{"formula": "(111) calcium-ferrite-type CaCo2O4 surface", "case": "without spin polarization", "xc": "r2SCAN+rVV10", "surface energy [J/m²]": 2.41}
{"formula": "HoPt7Ge2", "sg": "I4/mmm", "case": "(001) surface", "xc": "r2SCAN", "surface energy [J/m²]": 1.36}